crystal	system	method	remark	log10 of the uptake rate on W(110) over that on Si3N4 (250 °C)	log10 of the uptake rate on W(110) over that on Si3N4 (400 °C)	log10 of the uptake rate on W(110) over that on Si3N4 (550 °C)
bare W(110) versus amorphous Si3N4 with 4.3 NH2 and 4.3 NH per nm²	initial uptake of SiH2I2 after the inhibitor aniline (100 Pa; a layer with a one-molecule gap in each cell wherever it stays), precursor at 10 Pa	transition-state theory on r2SCAN+rVV10 (no better than guessing on published processes)	this method missed its lab check on sticking probabilities; first steps on ideal surfaces, not a film's selectivity; one patch of a glass that a learned potential made; the slab has a lower form; this approach missed its lab check on selectivity; uptake on W(110) may be too high	1.6	2.5	3.1